[transition-state theory on rev-vdW-DF2//r2SCAN+rVV10] hydroxylated α-cristobalite SiO₂(101) (single silanols, 4.9 OH/nm²), reaction O-B(OMe)2* + H2O → O-B(OH)(OMe)* + MeOH (co-reactant's ligand exchange; following O-H* + B(OMe)3 → O-B(OMe)2* + MeOH; the grafted B is bonded to one O of the surface), lateral cell size 1.63 nm² (remark: r2SCAN+rVV10 missed its lab check on barriers; a higher saddle may lie on the way; the products lie above the transition state): log10(k/s⁻¹) from the adsorbed state at 300 °C = 5.9, log10(k/s⁻¹) from the adsorbed state at 400 °C = 6.7
[transition-state theory on r2SCAN+rVV10] (0001) surface of β-Si₃N₄ terminated by NH₂ (6.0 nm⁻²) and NH (6.0 nm⁻²), etch step (*N)2(*NH)SiH + HCl(g) → (*N)2(*NH)SiCl + H2(g) (HCl replacing H), 1.50 nm² slab model (remark: this method missed its lab check on barriers; a higher saddle may lie on the way; a proton is already shared or passed in the adsorbed state): log10(k/s⁻¹) for barrier crossing from the adsorbed state at 25 °C = -17.9, log10(k/s⁻¹) for barrier crossing from the adsorbed state at 250 °C = -4.4, log10(k/s⁻¹) for barrier crossing from the adsorbed state at 600 °C = 2.9